Calculated properties

formula & space group & system & theory & lattice strain perpendicular to the (0001) planes [%] \\
\hline
MoSTe & R3m & ε$_{biax}$ = +1.5% in the (0001) plane & PBE+D3(BJ) & -0.872 \\
Y$_{2}$InGa$_{3}$N$_{6}$ & P31m & ε$_{biax}$ = -3% in the (0001) plane & DFT (PBEsol) & 2.522 \\
TiMo3CN3 & P3m1 & -0.8% biaxial strain in the (0001) plane & DFT (r2SCAN) & 0.374 \\
Bi$_{3}$Sb$_{5}$ & R3m & ε$_{biax}$ = +0.75% in the (0001) plane & DFT (PBEsol) & -0.796 \\
HfTa$_{4}$C$_{5}$ & R$\bar{3}$m & ε$_{biax}$ = -0.5% in the (0001) plane & DFT (PBEsol) & 0.356 \\
WMo$_{3}$S$_{6}$Se$_{2}$ & P3m1 & ε$_{biax}$ = +1.5% in the (0001) plane & PBE+D3(BJ) & -0.507 \\
Ga$_{4}$InN$_{5}$ & R$\bar{3}$m & ε$_{biax}$ = -0.5% in the (0001) plane & DFT (PBEsol) & 0.196 \\
Pb2CaI6 & P3m1 & +1.5% biaxial strain in the (0001) plane & PBE+D3(BJ) & -1.376 \\